DFT results

Ca₃O₇Ti₂ (Pnma, #62) by r2SCAN meta-GGA (remark: without LO-TO splitting) => highest optical phonon frequency at Γ 809 cm-1
Hf₂O₃Ti (P-62m, #189) by HSE06 hybrid DFT => volume 11.8 Å³/atom
LiSb₂Th(130) surface (Pbcm, #57) by r²SCAN+rVV10 => E_vac − EF 4.00 eV
IrSn₂ (Fm-3m, #225) by r2SCAN meta-GGA => crystal density 11.06 g/cc, decomposition energy (negative if stable) -45 meV/atom, cohesive energy Ec 4.85 eV per atom, N(EF) 0.40 per eV per atom
Al₄Ga₃I₁₆Tl (P2, #3) by r²SCAN with the gap of HSE06, with independent particles => k_film(193 nm) 1.11, n_film(193 nm) 2.16
Sb₂SeSr₄ (Pbam, #55) by r²SCAN+rVV10 => volume 37.3 Å³/atom
Mg2Be4CN2F2 (I4/mmm) by r2SCAN meta-GGA => crystal density 2.77 g/cc, decomposition energy (negative if stable) 234 meV/atom, cohesive energy Ec 4.86 eV per atom, N(EF) 0.05 per eV per atom
STe₅(100) surface (C2, #5) by r2SCAN meta-GGA => surface energy γ 0.10 J/m2